First-principles data

We ran rev-vdW-DF2//r2SCAN+rVV10 on the reaction In (adatom) + Ga (top layer) → In (top layer) + Ga (adatom) (incorporation of an adatom) on clean (11-20)-oriented GaN surface (1.14 nm² slab cell) (remark: not checked against measurements; includes a rearrangement of the surface) and found that its E<sub>incorp</sub> (negative if energetically favourable) is 1.03 eV.
We ran rev-vdW-DF2//r2SCAN+rVV10 on the reaction C (adatom) + Si (top layer) → C (top layer) + Si (adatom) (incorporation of an adatom) on clean Si(001)-2×1 with +3.0% in-plane biaxial strain (2.51 nm² slab cell) (remark: not checked against measurements) and found that its E<sub>incorp</sub> (negative if energetically favourable) is -0.57 eV.
We ran rev-vdW-DF2//r2SCAN+rVV10 on the reaction Mg (adatom) + In (top layer) → Mg (top layer) + In (adatom) (incorporation of an adatom) on clean (10-10)-oriented InN surface (1.61 nm² slab cell) (remark: not checked against measurements) and found that its E<sub>incorp</sub> (negative if energetically favourable) is -1.19 eV.
We ran r2SCAN+rVV10 on the reaction Sc (adatom) + In (top layer) → Sc (top layer) + In (adatom) (incorporation of an adatom) on clean (10-10)-oriented InN surface (1.61 nm² slab cell) (remark: not checked against measurements) and found that its E<sub>incorp</sub> (negative if energetically favourable) is -1.70 eV.
We ran RPBE//r2SCAN+rVV10 on the reaction Bi (adatom) + Ge (top layer) → Bi (top layer) + Ge (adatom) (incorporation of an adatom) on clean Si(001)-2×1, with its top layer of Ge (periodic cell with a 2.36 nm² cross section) (remark: not checked against measurements) and found that its incorporation energy (negative if favourable) is -0.28 eV.
We ran HSE06-D3(BJ)//r2SCAN+rVV10 on the reaction In (adatom) + As (top layer) → In (top layer) + As (adatom) (incorporation of an adatom) on otherwise bare Si(001)-2×1 surface with a full top layer of As atoms (2.36 nm² slab cell) (remark: not checked against measurements) and found that its E<sub>incorp</sub> (negative if energetically favourable) is 0.38 eV.
We ran HSE06-D3(BJ)//r2SCAN+rVV10 on the reaction P (adatom) + As (top layer) → P (top layer) + As (adatom) (incorporation of an adatom) on otherwise bare Si(001)-2×1 surface with a full top layer of As atoms (2.36 nm² slab cell) (remark: not checked against measurements) and found that its E<sub>incorp</sub> (negative if energetically favourable) is -0.24 eV.
We ran r2SCAN+rVV10 on the reaction Be (adatom) + In (top layer) → Be (top layer) + In (adatom) (incorporation of an adatom) on clean (11-20)-oriented InN surface (1.40 nm² slab cell) (remark: not checked against measurements) and found that its E<sub>incorp</sub> (negative if energetically favourable) is -2.24 eV.